Simulation summary

| compound | symmetry | system | method | softest optical mode frequency at q = 0 (negative if unstable) [1/cm] | direction-averaged optical dielectric constant | directionally averaged long-wavelength refractive index |
|---|---|---|---|---|---|---|
| monoclinic Na$_{2}$KPO$_{3}$S | Cm, no. 8 | -1% biaxial strain in the (001) plane | DFT (r2SCAN) | 91.85 | 2.657 | 1.630 |